Simulation summary

## cubic Tb₄Rh₇Sb₆ (space group Im3̄m, no. 229)
r²SCAN results
volume per atom: 19.7 Å³ per atom

## tetragonal LaRuGeF (space group P4/nmm, no. 129)
r²SCAN results
volume per atom: 18.2 Å³ per atom

## monoclinic K₃TlPa₂Te₆ (space group C2/m, no. 12)
r2SCAN+rVV10 results
volume per atom: 37.6 Å³ per atom

## tetragonal LiLuCu₂F₈ (space group I422, no. 97)
r2SCAN+U results
volume per atom: 11.4 Å³ per atom